Computed values

DFT (r2SCAN) run on Ru substituting for Ir at the Σ5 (310)[001] symmetric tilt grain boundary in CsCl-type IrAl, substituting on the most open Ir site, one solute atom per 0.85 nm² (remark: not checked against measurements) finished: segregation energy from a substitutional site in bulk IrAl (negative if bound) = 0.44 eV